DFT results

Cs3K2AgSb2 (R-3m) / PBEsol / formation energy from the elements: -0.42 eV per atom
Zr3Mo5 (Im-3m) / PBEsol / bulk modulus B: 189 GPa
Fe5Co2Ni (P4_2/mmc) / SOGGA11 (remark: doubtful: it includes the strain energy of another functional's geometry) / total energy with respect to the I4/mmm-ordered phase: -1.832 meV per atom
C18H10Cl2O2Te2 (P-1) / TASK / calculated minimum direct energy gap: 1.150 eV
Y3Ru2Zn4 (C2/m), +1% biaxial strain in the (001) plane / HSE06 / density of states within about 0.2 eV of the Fermi energy: 0.453 states/eV per atom / energy difference ΔE with respect to the unstrained lattice: 1.282 meV per atom / average in-plane stress (tensile positive): 1.018 GPa
BaSrPbF6 (Imm2), +2% uniaxial strain along [100], other dimensions held / PET-OMat-S (machine-learned potential) / energy difference ΔE with respect to the unstrained lattice: 2.072 meV per atom / longitudinal stress in uniaxial tension (+) or compression (−): 1.767 GPa
YHf2Al4 (I4/mmm), -0.8% biaxial strain in the (001) plane / BEEF-vdW (remark: doubtful: the average over energy may be far from the value at the Fermi level itself, and can even change the other way) / density of states within about 0.2 eV of the Fermi energy: 0.777 states/eV per atom
HfV3O8 (C2/m) / PET-OMat-S (machine-learned potential) / polycrystalline shear modulus in the Voigt-Reuss-Hill approximation: 107.6 GPa / Young's modulus (Voigt–Reuss–Hill average): 277.4 GPa / Hill-averaged Poisson ratio: 0.289 / longitudinal acoustic velocity (polycrystalline average): 7.884 km s⁻¹ / S-wave velocity of the polycrystalline material: 4.296 km s⁻¹ / Debye temperature from elastic constants: 643.5 K
Nb3Ag (Pm-3n) / PET-OMat-S (machine-learned potential) / wavenumber of the lowest-lying optical phonon at the Brillouin zone centre (negative if imaginary): 82.26 1/cm
Zn2CdTe3 (Cmc21) / PBEsol / V/N: 29.9 A^3/atom
BiSe2 (P-1), at 3 GPa / GAM / electron effective mass: 0.11 m₀
Ba7As3N2 (I4/mmm) / PBEsol / density of states within about 0.4 eV of the Fermi energy: 0.505 states/eV per atom
YbHg2P2 (P-3m1) / MACE-MPA-0 (machine-learned potential) / V/N: 22.8 A^3/atom
CoNi6Cu5 (Immm) / SevenNet-l3i5 (machine-learned potential) / V/N: 11.2 A^3/atom
C14H12N2S4 (P-1), at 2 GPa / GW (G₀W₀@HSE06) / calculated minimum direct energy gap: 2.582 eV
InGa2Al2P5 (C222) / TM (remark: doubtful: it includes the strain energy of another functional's geometry) / formation energy from the elements: -0.38 eV per atom
Mg4IrPtIn2 (P-6m2) / MACE-MPA-0 (machine-learned potential) / C44: 26.23 GPa / Hill-averaged Poisson ratio: 0.350 / longitudinal acoustic velocity (polycrystalline average): 3.948 km s⁻¹ / S-wave velocity of the polycrystalline material: 1.898 km s⁻¹ / Debye temperature from elastic constants: 234.1 K
CoFe6Ni7 (P4/mmm) / r²SCAN (remark: doubtful: it includes the strain energy of another functional's geometry) / formation energy from the elements: -0.08 eV per atom
NiCuIn2 (P-6m2) / HISS / density of states within about 0.2 eV of the Fermi energy: 0.331 states/eV per atom
NbP (Pnma) / r²SCAN / density of states within about 0.4 eV of the Fermi energy: 0.473 states/eV per atom / polycrystalline shear modulus in the Voigt-Reuss-Hill approximation: 102.6 GPa / Young's modulus (Voigt–Reuss–Hill average): 260.7 GPa / Hill-averaged Poisson ratio: 0.271 / longitudinal acoustic velocity (polycrystalline average): 6.937 km s⁻¹ / S-wave velocity of the polycrystalline material: 3.890 km s⁻¹
MgPt6Ga (P4/mmm) / MN12-SX / density of states within about 0.2 eV of the Fermi energy: 0.474 states/eV per atom
CuMoO4 (C2/c) / PBEsol (remark: doubtful: two programs disagree under PBEsol) / density of states within about 0.4 eV of the Fermi energy: 0.210 states/eV per atom
La2Hf2O7 (P21) / PBEsol / V/N: 14.0 A^3/atom
Hf4TiSSe9 (P3m1) / r2SCAN+rVV10 / calculated minimum direct energy gap: 0.285 eV
GdOH (R-3m), +3% biaxial strain in the (0001) plane, other dimensions held / HSE06 / calculated band gap: 3.76 eV
FeNiAu2 (P4mm) / r²SCAN / density of states within about 0.2 eV of the Fermi energy: 0.567 states/eV per atom / average electron speed at the Fermi level: 4.230 10⁵ m/s / spin polarisation near the Fermi level: -55.45 % / maximum local spin moment: 3.140 μ_B
SnPt2STe4Se (Cm) / r2SCAN+D3(BJ) / calculated band gap: 0.00 eV
C8H4N2Se2 (P2_1/c) / rVV10 (remark: without LO-TO splitting) / top zone-centre optical mode: 3126 1/cm
Ba2PbScTi2O9 (P-3m1) / HSE06 / wavenumber of the lowest-lying optical phonon at the Brillouin zone centre (negative if imaginary): -80.73 1/cm
TiCuB (P-3m1), +3% biaxial strain in the (0001) plane / PBEsol (remark: doubtful: the average over energy may be far from the value at the Fermi level itself, and can even change the other way) / density of states within about 0.2 eV of the Fermi energy: 0.432 states/eV per atom
tetragonal CsO2, +2.4% biaxial strain in the (001) plane, other dimensions held / r²SCAN / calculated band gap: 0.00 eV
LiCa2AlSe4 (I-4) / PET-MAD-S 1.6 (machine-learned potential) / wavenumber of the lowest-lying optical phonon at the Brillouin zone centre (negative if imaginary): 65.02 1/cm